The (111) surface of fluorite-type PtGa2 in Fm-3m was studied in DFT-r2SCAN, where its specific surface energy equals 1.0 J m-2.

Within DFT-r2SCAN, the (110) surface of Mo2P in Pnnm, no. 58 is found to have a specific surface energy of 2.2 J m-2.

The (112) surface of ScHf5Pd16Si7 in I4mm was studied in DFT-r2SCAN, where its specific surface energy equals 1.7 J m-2.

Within DFT-r2SCAN, the (10-12) surface of Zr3Sc2Si3 in P6_3/mcm, no. 193 is found to have a specific surface energy of 1.7 J m-2.

Within DFT-r2SCAN, the (113) surface of GaPd6Sb in P4/mmm, no. 123 is found to have a specific surface energy of 1.4 J m-2.

Within DFT-r2SCAN, the (101) surface of Os5MnHf6 in Immm, no. 71 (NM calculation) is found to have a specific surface energy of 3.2 J m-2.

Within DFT-r2SCAN, the (10-10) surface of CdZr4N3 in P63/mmc is found to have a specific surface energy of 1.8 J m-2.

The (100) surface of Ti4F15 in P2_1, no. 4 was studied in r2SCAN+U+rVV10, where its specific surface energy equals 0.2 J m-2.

Within r2SCAN+rVV10, the (102) surface of OsIrSbTeS2 in P2_1, no. 4 is found to have a specific surface energy of 1.5 J m-2.

Within DFT-r2SCAN, the (100) surface of Ba8SiO6 in I4/mmm is found to have a specific surface energy of 0.5 J m-2.

The (010) surface of Pt2Nb in Immm, no. 71 was studied in DFT-r2SCAN, where its specific surface energy equals 2.4 J m-2.

Within DFT-r2SCAN, the (101) surface of MgPt2Sn3 in P42/mcm is found to have a specific surface energy of 0.9 J m-2.

Within r2SCAN+rVV10, the (10-18) surface of Ga4GeSiTe4 in P3m1, no. 156 (remark: may be polar) is found to have a specific surface energy of 0.6 J m-2.

Within DFT-r2SCAN, the (023) surface of Zr3SiC in Cmcm, no. 63 is found to have a specific surface energy of 2.1 J m-2.

The (100) surface of Al2Fe2N in P-4m2, no. 115 was studied in DFT-r2SCAN, where its specific surface energy equals 1.6 J m-2.

The (100) surface of Al2CuCsSe4 in Ima2, no. 46 was studied in DFT-r2SCAN (remark: may be polar), where its specific surface energy equals 0.5 J m-2.